| Compound | System | Theory | Remark | Energy of the transition state less that on the clean surface, both relative to the gas [eV] |
|---|---|---|---|---|
| the reaction Ru(acac)2(CO)2* → Ru(CH3C(O)CHC(CH2)O)(acac)(CO)2* + H* on Ru(10-15) precovered with 5.9 Si per nm² | 1.69 nm² cell, acac: acetylacetonate | optB88-vdW//rev-vdW-DF2 | the same calculation in rev-vdW-DF2 missed its lab check on clean surfaces' barriers; the clean surface was searched harder than the layer | 1.50 |